{"formula": "Cu1 K1 Te2", "sg": "P4/nmm, no. 129", "xc": "r²SCAN+rVV10", "optical transmission window width above the lowest-energy plasmon [eV]": 0.47, "hyperbolic bandwidth [eV]": 2.37, "CIELAB chroma": 26, "CIELAB lightness": 75, "redness (a*)": -5, "b* color value (+ yellow, − blue)": 25}
{"formula": "Ba1 Co1 H8 Mg2", "sg": "P-3m1, no. 164", "xc": "r²SCAN+rVV10", "optical transmission window width above the lowest-energy plasmon [eV]": 0.00, "hyperbolic bandwidth [eV]": 0.06, "CIELAB chroma": 17, "CIELAB lightness": 30, "redness (a*)": 17, "b* color value (+ yellow, − blue)": -4}
{"formula": "B1 Na2 Pt2", "sg": "P4/mbm, no. 127", "xc": "r2SCAN", "optical transmission window width above the lowest-energy plasmon [eV]": 0.13, "hyperbolic bandwidth [eV]": 0.34, "CIELAB chroma": 14, "CIELAB lightness": 57, "redness (a*)": 1, "b* color value (+ yellow, − blue)": -14}
{"formula": "O6 Pb1 Th2 Y2", "sg": "I4/mmm, no. 139", "xc": "r2SCAN", "optical transmission window width above the lowest-energy plasmon [eV]": 0.70, "hyperbolic bandwidth [eV]": 1.56, "CIELAB chroma": 15, "CIELAB lightness": 40, "redness (a*)": 6, "b* color value (+ yellow, − blue)": -14}
{"formula": "Li2 Mg1 Pb3", "sg": "P-3m1, no. 164", "xc": "r2SCAN", "optical transmission window width above the lowest-energy plasmon [eV]": 0.00, "hyperbolic bandwidth [eV]": 0.00, "CIELAB chroma": 7, "CIELAB lightness": 97, "redness (a*)": -2, "b* color value (+ yellow, − blue)": 7}
{"formula": "half-Heusler MgPtSb", "xc": "r2SCAN", "optical transmission window width above the lowest-energy plasmon [eV]": 0.00, "hyperbolic bandwidth [eV]": 0.00, "CIELAB chroma": 36, "CIELAB lightness": 55, "redness (a*)": 36, "b* color value (+ yellow, − blue)": -4}
{"formula": "Ge3 Li6 Ni1 Zn2", "sg": "Imm2, no. 44", "xc": "r2SCAN", "optical transmission window width above the lowest-energy plasmon [eV]": 0.00, "hyperbolic bandwidth [eV]": 0.00, "CIELAB chroma": 14, "CIELAB lightness": 64, "redness (a*)": -6, "b* color value (+ yellow, − blue)": -13}
{"formula": "Ag1 O3 Sr2", "sg": "Immm, no. 71", "xc": "r²SCAN+rVV10", "optical transmission window width above the lowest-energy plasmon [eV]": 0.77, "hyperbolic bandwidth [eV]": 1.85, "CIELAB chroma": 29, "CIELAB lightness": 54, "redness (a*)": 23, "b* color value (+ yellow, − blue)": 16}
{"formula": "Ba1 Nb2 O5", "sg": "Pmma, no. 51", "xc": "r2SCAN", "optical transmission window width above the lowest-energy plasmon [eV]": 1.90, "hyperbolic bandwidth [eV]": 0.36, "CIELAB chroma": 37, "CIELAB lightness": 64, "redness (a*)": -3, "b* color value (+ yellow, − blue)": 37}
{"formula": "fluorite-type LuH2", "xc": "r²SCAN+rVV10", "optical transmission window width above the lowest-energy plasmon [eV]": 0.56, "hyperbolic bandwidth [eV]": 0.00, "CIELAB chroma": 31, "CIELAB lightness": 43, "redness (a*)": -12, "b* color value (+ yellow, − blue)": -29}
{"formula": "Cu2 K1 S2", "sg": "Pnnm, no. 58", "xc": "r2SCAN", "optical transmission window width above the lowest-energy plasmon [eV]": 0.32, "hyperbolic bandwidth [eV]": 1.62, "CIELAB chroma": 38, "CIELAB lightness": 45, "redness (a*)": 30, "b* color value (+ yellow, − blue)": 23}
{"formula": "LiN", "sg": "Immm", "xc": "r2SCAN", "optical transmission window width above the lowest-energy plasmon [eV]": 1.63, "hyperbolic bandwidth [eV]": 2.02, "CIELAB chroma": 4, "CIELAB lightness": 78, "redness (a*)": 3, "b* color value (+ yellow, − blue)": -2}
{"formula": "H1 O1 Ti1", "sg": "Pmmn, no. 59", "xc": "r2SCAN", "optical transmission window width above the lowest-energy plasmon [eV]": 0.00, "hyperbolic bandwidth [eV]": 0.86, "CIELAB chroma": 32, "CIELAB lightness": 73, "redness (a*)": -1, "b* color value (+ yellow, − blue)": 32}
{"formula": "Cu1 Li2 Si1", "sg": "F-43m, no. 216", "xc": "r2SCAN", "optical transmission window width above the lowest-energy plasmon [eV]": 0.66, "hyperbolic bandwidth [eV]": 0.00, "CIELAB chroma": 78, "CIELAB lightness": 83, "redness (a*)": 12, "b* color value (+ yellow, − blue)": 77}
{"formula": "SrCu2Ga", "sg": "R-3m", "xc": "r2SCAN", "optical transmission window width above the lowest-energy plasmon [eV]": 0.00, "hyperbolic bandwidth [eV]": 0.47, "CIELAB chroma": 12, "CIELAB lightness": 81, "redness (a*)": 8, "b* color value (+ yellow, − blue)": 8}
{"formula": "fluorite-type CuAl2", "xc": "r2SCAN", "optical transmission window width above the lowest-energy plasmon [eV]": 0.00, "hyperbolic bandwidth [eV]": 0.00, "CIELAB chroma": 31, "CIELAB lightness": 65, "redness (a*)": 2, "b* color value (+ yellow, − blue)": -30}
{"formula": "Al1 Ca1 Ge1", "sg": "P-6m2, no. 187", "xc": "r2SCAN", "optical transmission window width above the lowest-energy plasmon [eV]": 0.00, "hyperbolic bandwidth [eV]": 0.12, "CIELAB chroma": 8, "CIELAB lightness": 69, "redness (a*)": -7, "b* color value (+ yellow, − blue)": -4}
{"formula": "Ag1 O1", "sg": "Cccm, no. 66", "xc": "r²SCAN+rVV10", "optical transmission window width above the lowest-energy plasmon [eV]": 0.28, "hyperbolic bandwidth [eV]": 0.33, "CIELAB chroma": 19, "CIELAB lightness": 56, "redness (a*)": -8, "b* color value (+ yellow, − blue)": -17}
{"formula": "Cl4 Lu3 S2 Sc1", "sg": "P3m1, no. 156", "xc": "r²SCAN+rVV10", "optical transmission window width above the lowest-energy plasmon [eV]": 0.00, "hyperbolic bandwidth [eV]": 1.58, "CIELAB chroma": 11, "CIELAB lightness": 67, "redness (a*)": 10, "b* color value (+ yellow, − blue)": 4}
{"formula": "Hf3 K2 Se6", "sg": "C2/m, no. 12", "xc": "r²SCAN+rVV10", "optical transmission window width above the lowest-energy plasmon [eV]": 0.71, "hyperbolic bandwidth [eV]": 1.06, "CIELAB chroma": 14, "CIELAB lightness": 57, "redness (a*)": -10, "b* color value (+ yellow, − blue)": -10}
{"formula": "KNa2Zn2Sb4", "sg": "P4/nmm", "xc": "r2SCAN", "optical transmission window width above the lowest-energy plasmon [eV]": 0.00, "hyperbolic bandwidth [eV]": 0.90, "CIELAB chroma": 16, "CIELAB lightness": 59, "redness (a*)": 4, "b* color value (+ yellow, − blue)": -16}
{"formula": "Ba1 Ga1 N1", "sg": "P4/nmm, no. 129", "xc": "r²SCAN+rVV10", "optical transmission window width above the lowest-energy plasmon [eV]": 0.12, "hyperbolic bandwidth [eV]": 0.12, "CIELAB chroma": 7, "CIELAB lightness": 57, "redness (a*)": 4, "b* color value (+ yellow, − blue)": -6}
{"formula": "Ac1 B6", "sg": "Pm-3m, no. 221", "xc": "r2SCAN", "optical transmission window width above the lowest-energy plasmon [eV]": 0.29, "hyperbolic bandwidth [eV]": 0.00, "CIELAB chroma": 22, "CIELAB lightness": 42, "redness (a*)": 15, "b* color value (+ yellow, − blue)": -16}
{"formula": "Ba1 Cu2 Ga1", "sg": "R-3m, no. 166", "xc": "r2SCAN", "optical transmission window width above the lowest-energy plasmon [eV]": 0.00, "hyperbolic bandwidth [eV]": 0.00, "CIELAB chroma": 17, "CIELAB lightness": 81, "redness (a*)": -2, "b* color value (+ yellow, − blue)": 17}
{"formula": "Ga1 N1 Th1", "sg": "P4/nmm, no. 129", "xc": "r²SCAN+rVV10", "optical transmission window width above the lowest-energy plasmon [eV]": 0.00, "hyperbolic bandwidth [eV]": 1.98, "CIELAB chroma": 14, "CIELAB lightness": 79, "redness (a*)": 2, "b* color value (+ yellow, − blue)": 13}
{"formula": "LiBi2Sb", "sg": "P4/mmm", "xc": "r²SCAN+rVV10", "optical transmission window width above the lowest-energy plasmon [eV]": 0.16, "hyperbolic bandwidth [eV]": 0.00, "CIELAB chroma": 0.00, "CIELAB lightness": 97, "redness (a*)": 0.00, "b* color value (+ yellow, − blue)": 0.00}
{"formula": "C16 Hg1 Rb4", "sg": "P-3m1, no. 164", "xc": "r2SCAN", "optical transmission window width above the lowest-energy plasmon [eV]": 0.13, "hyperbolic bandwidth [eV]": 0.16, "CIELAB chroma": 38, "CIELAB lightness": 52, "redness (a*)": 28, "b* color value (+ yellow, − blue)": 26}
{"formula": "Na1 S6 Ta3", "sg": "R32, no. 155", "xc": "r²SCAN+rVV10", "optical transmission window width above the lowest-energy plasmon [eV]": 1.23, "hyperbolic bandwidth [eV]": 0.76, "CIELAB chroma": 8, "CIELAB lightness": 55, "redness (a*)": -1, "b* color value (+ yellow, − blue)": -8}
{"formula": "Ag1 In1 Li1 Mg1", "sg": "F-43m, no. 216", "xc": "r2SCAN", "optical transmission window width above the lowest-energy plasmon [eV]": 0.00, "hyperbolic bandwidth [eV]": 0.00, "CIELAB chroma": 18, "CIELAB lightness": 77, "redness (a*)": -9, "b* color value (+ yellow, − blue)": -16}
{"formula": "Sr8Cu3In4N5", "sg": "Immm", "xc": "r²SCAN+rVV10", "optical transmission window width above the lowest-energy plasmon [eV]": 0.00, "hyperbolic bandwidth [eV]": 0.63, "CIELAB chroma": 2, "CIELAB lightness": 71, "redness (a*)": 1, "b* color value (+ yellow, − blue)": -1}
{"formula": "As2 Ba1 Cu2", "sg": "I4/mmm, no. 139", "xc": "r2SCAN", "optical transmission window width above the lowest-energy plasmon [eV]": 0.00, "hyperbolic bandwidth [eV]": 0.29, "CIELAB chroma": 4, "CIELAB lightness": 63, "redness (a*)": 1, "b* color value (+ yellow, − blue)": 4}
{"formula": "Au1 Ga1 Mg1", "sg": "F-43m, no. 216", "xc": "r2SCAN", "optical transmission window width above the lowest-energy plasmon [eV]": 0.00, "hyperbolic bandwidth [eV]": 0.00, "CIELAB chroma": 18, "CIELAB lightness": 93, "redness (a*)": -6, "b* color value (+ yellow, − blue)": 17}